First-principles data

We ran a mean-field microkinetic model on RPBE//rev-vdW-DF2 (worse than guessing on published processes) on Ir-on-Ir(111) thermal ALD with the Ir(C2H4)2(acac) half-cycle followed by the H2O2 half-cycle (doses: 10 Pa for 2 s then 100 Pa for 10 s, with 5 s purges, acac: acetylacetonate) (remark: this model missed its lab check; the model has no sink for the precursor's carbon, so any that stays limits growth; etching; that may be false, as this functional puts deposition too far uphill; etching may be this functional's error) and found that its net Ir deposition per ALD cycle at 100 °C is -0.36 atoms/nm², its net Ir deposition per ALD cycle at 200 °C is -8.8 atoms/nm², its net Ir deposition per ALD cycle at 300 °C is -62 atoms/nm² and its net Ir deposition per ALD cycle at 400 °C is -220 atoms/nm².